formula & case & theory & result \\
\hline
β-Si3N4(0001) with 6.0 NH2 and 6.0 NH per nm², then modified (NH2 replaced by F: 0.7 per nm²) & recoil ejection of SiF from the surface, kick along the outward normal to the group SiF as a whole, which has 3 Si-N bonds to the surface and whose Si lies 2.32 Å below the highest atom, 1.50 nm² cell at 0 K, one trajectory after a recoil of 21.81 eV & r2SCAN molecular dynamics & net rise of the SiF over the first 62.81 fs 3.53 Å; net rise of the SiF over the first 82.31 fs 4.01 Å; net rise of the SiF over the first 110.78 fs 4.50 Å; net rise of the SiF over the first 145.65 fs 5.00 Å \\
Si(100)(2×1) with Cl–Si–Si–Cl dimers after replacement of Cl by F to a coverage of 0.8 × 10¹⁴ atoms/cm² & recoil ejection of SiF from the surface, kick along the outward normal to the group SiF as a whole, which has 3 Si-Si bonds to the surface and whose Si lies 1.95 Å below the highest atom, 1.18 nm² cell at 0 K, one trajectory after a recoil of 8.288 eV & r2SCAN molecular dynamics & net rise of the SiF over the first 105.31 fs 3.54 Å; net rise of the SiF over the first 128.18 fs 4.01 Å \\